Q: What does DFT-r2SCAN give for (111) cleavage through a layer of substitutional Ti on Al sites in aluminum (Al) (space group Fm-3m) (Ti areal density 3.63 nm⁻², i.e. 1 per 4 in-plane primitive cells, uncharged cell, interlayer spacing 2.30 Å at the cut) (remark: not checked against measurements)?
A: The change in work of separation per Ti solute atom vs. the undoped crystal, without surface relaxation is 0.41 eV, the maximum traction under rigid separation is 15.2 GPa and the relative change in cohesive strength (peak traction) vs. the pure crystal is 11.3 %.

Task: estimate the RPBE on rescaled r²SCAN geometries result for (0001) cleavage through a layer of substitutional Ti on Ru sites in ruthenium (Ru) (space group P6_3/mmc) (Ti areal density 3.95 nm⁻², i.e. 1 per 4 in-plane primitive cells, uncharged cell, interlayer spacing 2.13 Å at the cut) (remark: not checked against measurements).
Answer: change in work of separation per Ti solute atom vs. the undoped crystal, without surface relaxation -0.17 eV, rigid-block cohesive strength estimated at the separation of maximum traction in r2SCAN 33.1 GPa and relative change in cohesive strength vs. the pure crystal (estimated at the r2SCAN peak-stress separation) -5.1 %